{"compound": "beta-Si3N4", "space_group": "P63/m", "system": "P on Si's site next to Ti on Si's site, charge -2, C1 symmetry", "method": "PBEsol at r²SCAN's lattice", "d_min(P–N) at the defect [Å]": 1.669}